Computed values

Calculations on L12 VRh3 with r2SCAN meta-GGA yield an ω_p of 5.7 eV, an RMS Fermi speed of 0.57 ×10⁶ m/s, a DOS at E_F summed over both spin channels of 0.50 per eV per atom, an EPC constant λ of 0.29, a transport e-ph coupling strength (λ_tr) of 0.29 and a λ_tr-weighted median phonon energy of 21 meV.
Calculations on Zr3Zn3C [Fd-3m] with r2SCAN meta-GGA yield an ω_p of 1.8 eV, an RMS Fermi speed of 0.15 ×10⁶ m/s, a logarithmic average phonon frequency ω_log of 19 meV, a coupling-weighted RMS phonon energy of 25 meV, a λ⟨(ħω)²⟩ of 430 meV² and a phonon energy at which the cumulative electron-phonon coupling λ(ω) reaches half its total of 19 meV.
Calculations on Zr5C4N [R-3m] with r2SCAN meta-GGA yield an ω_p of 3.9 eV, an RMS Fermi speed of 0.66 ×10⁶ m/s, a DOS at E_F summed over both spin channels of 0.17 per eV per atom, an EPC constant λ of 0.37, a transport e-ph coupling strength (λ_tr) of 0.41 and a λ_tr-weighted median phonon energy of 54 meV.
Calculations on NbPdSi [Pnma] with r2SCAN meta-GGA yield an ω_p of 2.8 eV, an RMS Fermi speed of 0.29 ×10⁶ m/s, a DOS at E_F summed over both spin channels of 0.57 per eV per atom, an EPC constant λ of 0.55, a transport e-ph coupling strength (λ_tr) of 0.55 and a λ_tr-weighted median phonon energy of 17 meV.
With r2SCAN meta-GGA, we obtain for Pt2Te3 [R-3m] an ω_p of 3.2 eV, an RMS Fermi speed of 0.60 ×10⁶ m/s, a logarithmic average phonon frequency ω_log of 10 meV, a coupling-weighted RMS phonon energy of 13 meV, a λ⟨(ħω)²⟩ of 45 meV² and a phonon energy at which the cumulative electron-phonon coupling λ(ω) reaches half its total of 11 meV.
With r2SCAN meta-GGA, we obtain for BaIrAl2 [Cmcm] a ħω_p,a of 4.2 eV, a ħω_p,b of 1.9 eV and a plasma energy along the c axis of 4.3 eV.
Calculations on Sc3P2 [Pnma] with r2SCAN meta-GGA yield an ω_p of 2.0 eV, an RMS Fermi speed of 0.24 ×10⁶ m/s, a logarithmic average phonon frequency ω_log of 24 meV, a coupling-weighted RMS phonon energy of 27 meV, a λ⟨(ħω)²⟩ of 160 meV² and a phonon energy at which the cumulative electron-phonon coupling λ(ω) reaches half its total of 24 meV.
With r2SCAN meta-GGA, we obtain for A15 Mo3Ge an ω_p of 5.8 eV, an RMS Fermi speed of 0.64 ×10⁶ m/s, a DOS at E_F summed over both spin channels of 0.48 per eV per atom, an EPC constant λ of 0.47, a transport e-ph coupling strength (λ_tr) of 0.45 and a λ_tr-weighted median phonon energy of 22 meV. Experiment gives it an electron–phonon coupling constant of 0.46 (A15, by McMillan's formula, disordered sample, residual resistivity about 45 uohm cm, mu*=0.1).
Calculations on YCo2Si2 [I4/mmm] with r2SCAN meta-GGA yield an ω_p of 4.1 eV, an RMS Fermi speed of 0.47 ×10⁶ m/s, a logarithmic average phonon frequency ω_log of 27 meV, a coupling-weighted RMS phonon energy of 32 meV, a λ⟨(ħω)²⟩ of 180 meV² and a phonon energy at which the cumulative electron-phonon coupling λ(ω) reaches half its total of 26 meV.
Calculations on Ca2IrAl3 [P63/mmc] with r2SCAN meta-GGA yield a ħω_p,a of 3.4 eV and a plasma energy along the c axis of 3.2 eV.
With r2SCAN meta-GGA, we obtain for WRu3 [P63/mmc] a ħω_p,a of 5.0 eV and a plasma energy along the c axis of 6.8 eV.
Calculations on Y2RuPd [P4/mmm] with r2SCAN meta-GGA yield a ħω_p,a of 2.6 eV and a plasma energy along the c axis of 5.2 eV.